DFT results

compound & space group & case & theory & remark & result \\
\hline
α-cristobalite SiO₂(101) slab bearing 4.9 NH₂ per square nanometer of surface & - & band of the rock of NH2 bonded to Si (one mode per cell) at the reacting site before the step N-H* + SiMe3(NMe2) → N-SiMe3* + HNMe2, supercell cross-section 1.6 nm² & DFT-PBEsol & not checked against measurements; one of several forms of this termination & I_IR per cell (E ⊥ surface) 0.0 km/mol \\
hydrogen interstitial (H_i) in low-density amorphous InGaZnO₄, density 5.53 g/cc & - & site with 2 In neighbours, averaged over 6 sites & DFT-HSE06 & a learned potential made the glass; not checked against measurements; in r2SCAN it would probably ionise first at some sites & lowest saddle-point energy relative to the initial site for one H hop between metals, q = -1 0.96 eV \\
Si(100)-(2×1), with one H on each dimer atom & - & reaction Si-H* + MoO2Br2 → Si-(MoO2Br2·H)*, 1.18 nm² cell & r2SCAN+rVV10 & - & d_TS(H–Mo) of the bond formed in the reaction 1.86 Å; d_TS(O–Si) of the bond formed in the reaction 1.99 Å; d_TS(Si–H) of the bond cleaved in the reaction 1.65 Å; lower bound on ν_imag of the transition state 86 cm-1 \\
dissociation step c-CH(O)CHCHCHCH(ad) → c-C5H5(ad) + O(ad) on rhodium (211) & - & - & harmonic transition-state theory on rev-vdW-DF2 & this method missed its lab check on barriers & log10 of the forward rate constant in s⁻¹ at 200 °C 7.4; log10 of the forward rate constant in s⁻¹ at 300 °C 8.4; log10 of the forward rate constant in s⁻¹ at 400 °C 9.1; log10 of the site-normalized backward rate constant in s⁻¹ at unit coverages, 300 °C -0.5 \\
the 180° domain wall on (21-30) in wurtzite Al0.954B0.046N & - & an IDB* with a kink every 2½ cells, whose step moves those kinks, one random arrangement of 216 sites & PBEsol on r2SCAN+rVV10 geometries & not checked against measurements & domain wall energy density 259 mJ/m² \\
WCl₅ on a suspended single layer of MoS₂ & - & coverage 0.72 × 10¹⁴ cm⁻², molecular state & r2SCAN+rVV10 & - & minimum nonbonded Cl(ads)···S(surf) distance 3.52 Å; largest-magnitude change in W-Cl bond length on adsorption (signed) 0.011 Å \\
epsilon-Ti₂N & - & crystal structure from r2SCAN & PBEsol + Boltzmann transport with a constant mean free path & the same calculation in r2SCAN missed its lab check; so anisotropic that a polycrystal's value can lie far from the mean & weak-field ordinary Hall coefficient at 295 K with the magnetic field along the a axis -2.55 ×10⁻¹⁰ m³/C; initial slope dρ_H/dB of the ordinary Hall resistivity at 295 K for B ∥ c (negative if electron-like) 10.1 ×10⁻¹⁰ m³/C; orientationally averaged weak-field ordinary Hall coefficient at 295 K 1.68 ×10⁻¹⁰ m³/C \\
m-HfO₂ & - & P dopant on an O site, 4e site, 3 Hf + 1 O neighbors, mean distance 2.19 Å & DFT-r2SCAN & - & shortest P–Hf separation, defect charge -1 2.37 Å; phosphorus displacement from the lattice site in the -1 charge state 0.86 Å \\
beta-Si₃N₄ & P6₃/m & C–P defect pair (C_N–P_Si), charge 0, C1 symmetry, local vibrational mode: the highest of 2 & DFT-r2SCAN & may lie within the host's longitudinal optical band & fraction of the mode's kinetic energy localized on the defect's C atom 0.71; fraction of the mode's kinetic energy localized on the defect's P atom 0.10; kinetic energy fraction of the mode localized on a Si neighbor at 1.77 Å from the defect C 0.03; polar angle θ of the displacement relative to c (defect C) 56 degrees \\
Cl2 adsorbed on Ir(111), with a quarter layer of O in fcc hollows (2×2) & - & coverage 0.98 per nm², intact & RPBE & not checked against measurements; at best metastable, as a reacted form is lower in r2SCAN+rVV10 & ΔE_ads (negative means binding) -0.36 eV \\
BCC W(110) to Os₂Al₃-type Ru₂Al₃(110) contact & - & stack given from the bottom upwards, 13:3 matched surface cells, coherency strain up to 2%, azimuthal misorientation 1° between successive crystals' close-packed rows & DFT-PBEsol & the same calculation in r2SCAN missed its lab check; an idealized interface & work of adhesion of Ru₂Al₃ on W 4.63 J/m^2 \\
Ga₂O₃ in the amorphous state & - & O atom (neighbours Ga at 1.87 Å (which has 3 O), Ga at 1.88 Å (4 O), Ga at 1.89 Å (4 O); 3.4 Å from the defect) at an O vacancy holding one H (charge 0; as H on metal; the missing O was bonded to 3 Ga; nearest metals Ga at 1.7 Å, Ga at 1.9 Å, Ga at 2.5 Å, Ga at 3.3 Å and Ga at 3.3 Å) & DFT-r2SCAN & not checked against measurements; a learned potential made the glass; this form is never the stable one in HSE06 & ¹⁷O isotropic hyperfine coupling constant -85.0 MHz; smallest-magnitude principal value of the ¹⁷O hyperfine tensor -74.0 MHz; ¹⁷O hyperfine tensor eigenvalue of second-largest magnitude -74.0 MHz; ¹⁷O hyperfine coupling A_zz (largest-magnitude principal value) -107 MHz \\
scandium–tin neutral-atom pair in isolation & - & collision: head-on, energy: CM frame, electronic state: lowest found & scalar-relativistic LDA & not checked against measurements & internuclear separation at closest approach for E = 1000 eV 0.603 Å; internuclear separation at closest approach for E = 3000 eV 0.4147 Å \\
clean (110)-oriented tungsten surface & - & one impact of a neutral 25 eV F atom, θ_i = 0° from the normal, aim point 0.1 Å off the topmost W, impact parameter b = 0.10 Å (top W) and 1.48 Å (W, 2.1 Å deep), T_slab = 0 K, depth = 0 at the topmost host atom, positive downward & r2SCAN molecular dynamics & the pseudopotentials make the closest collision's repulsion too high; one trajectory, not a mean & distance between the projectile and the closest atom at time 0.5 fs 3.11 Å; distance between the projectile and the closest atom at time 4.3 fs 2.48 Å; distance between the projectile and the closest atom at time 8 fs 1.85 Å; distance between the projectile and the closest atom at time 12.7 fs 1.19 Å; distance between the projectile and the closest atom at time 13.4 fs 1.18 Å; distance between the projectile and the closest atom at time 18.9 fs 1.93 Å \\
ordered Hf₀.₅Zr₀.₅O₂ & P1̄ & Al dopant on a Zr site, ordered phase of the alloy & r2SCAN with HSE06 band edges + a polaron self-interaction correction & a charge may not be stable; the host's gap may be too narrow; the carriers probably lie mostly on the host's atoms; this method missed its lab check & acceptor ionization energy (−/0) 1.20 eV; transition level ε(−/0) measured down from the CBM 4.18 eV \\
wurtzite AlN with Ca on 25% of the cation sites and Zr on 25% of the cation sites & - & stress-free, one quasi-random Al24Ca12Zr12N48 cell, single domain & DFT-r2SCAN & not checked against measurements & elastic stiffness C11 220 GPa; elastic stiffness C12 126 GPa; elastic stiffness C13 103 GPa; elastic stiffness C33 145 GPa; elastic stiffness C44 75 GPa \\
initially clean Mo(100) after adsorption of 20.2 Cl atoms per nm² & - & 0.79 nm^2 surface supercell & rev-vdW-DF2//r2SCAN+rVV10 & a rebuilt layer, which a real surface needn't reach; its electronic state is in doubt; r2SCAN+rVV10 missed its lab check on level shifts; r2SCAN+rVV10's magnetism here may be an artefact & electron work function 5.34 eV; work-function difference, modified minus unmodified surface 0.98 eV \\
pre-reaction complex for the gas-phase reaction MoOF₄ + Si(NH₂)₄ → MoO(NHSi(NH₂)₃)F₃ + HF & - & singlet; second reactant: a molecular model of an amino group; surface modeled: silicon nitride & ωB97M-V//ωB97X-D3(BJ) & not checked against measurements & 298 K enthalpy referenced to the isolated reactants -99.0 kJ mol⁻¹ \\
amorphous In-Ga-Zn oxide (In:Ga:Zn = 1:1:4) & - & Ga atom (bonded to 4 O; 2.31 Å from the defect) at an O vacancy (charge +2; the missing O was bonded to 1 Ga and 3 Zn; nearest metals Zn at 1.8 Å, Zn at 2.3 Å, Zn at 2.3 Å, Ga at 2.3 Å and Ga at 3.2 Å) & HSE06 on r2SCAN geometries & such values missed their lab check; a learned potential made the glass; includes a lasting rearrangement of the glass & C_Q(⁷¹Ga) 27.7 MHz \\
SrNi₂Ge & P6₃/mmc & crystal structure from r2SCAN & DFT-r2SCAN & - & average carrier speed at the Fermi level 6.29 ×10⁵ m/s \\
HF-promoted aqueous hydrolysis of SiH₃-Br at the Si-Br bond & - & plus 3 explicit H2O, etchant conc. 1 M, proceeding associatively & DLPNO-CCSD(T)/CBS//B3LYP-D4 plus ωB97M-V/SMD solvation & this method missed its lab check; rough, as its top isn't a saddle & overall free-energy barrier ΔG‡ (25 °C, largest climb from the reactants or any earlier minimum, even an off-pathway one) 34.8 kJ mol⁻¹; log10(k_Eyring/s⁻¹) per bond at 25 °C with 1 mol/L etchant 6.7 \\
the reaction RuO(acac)* → RuO* + acac* on Ru(0001) & - & acac: acetylacetonate & r2SCAN+rVV10//rev-vdW-DF2 & the same calculation in rev-vdW-DF2 missed its lab check; close to its periodic image, so may depend on the cell's size; the barrier may be too low, as DFT didn't follow the whole path & forward activation barrier from the adsorbed reactant 0.71 eV \\
gaseous Mo(SiClF2)Cl3 & - & - & ωB97M-V//ωB97X-D3(BJ) & the singlet is spin-contaminated, so the true gap may be twice this & relative energy of the singlet (triplet taken as zero) 37.6 kJ mol⁻¹ \\
P in place of one Al atom 2.2 Å below the Al/Ir-terminated IrAl(110) surface & - & - & r2SCAN+rVV10 on rescaled rev-vdW-DF2 geometries & the same calculation in rev-vdW-DF2 missed its lab check on pure metals & P-on-Al defect formation energy E_f (chemical potentials: gas-phase PH₃ − 3/2 H₂ for P, elemental solid for Al) 2.04 eV; energy of segregation from the corresponding site 4.4 Å deep to this site (negative if favorable) -0.88 eV \\